According to PBE, Zn3GeSSe2Te (Pm) has a calculated density of 4.997 g/cc, a ⟨dNN⟩ of 2.483 Å, an a-axis length of 6.947 Å, a unit-cell edge length b of 4.024 Å, a c lattice constant of 7.041 Å and a conventional unit-cell parameter β of 98.14 °.
At the PBE level, Ti2ZrHfO8 (P2) shows a computed band gap of 2.75 eV.
According to PBE, TiWO4 (Cmmm) (+1% [010] uniaxial strain) has an a-axis length of 6.689 Å, a unit-cell edge length b of 6.994 Å, a c lattice constant of 2.863 Å, a calculated density of 7.331 g/cc, a ⟨dNN⟩ of 1.997 Å and a minimum first-shell distance around O of 1.973 Å.
At the HSE06@PBE level, 4H-SiC (P63mc) (+2.4% biaxial strain in the (0001) plane, other dimensions held) shows a computed minimum direct energy gap of 4.320 eV. Measurements on unstrained SiC (cubic, F-43m) find a smallest direct gap of 6.0 eV (300 K).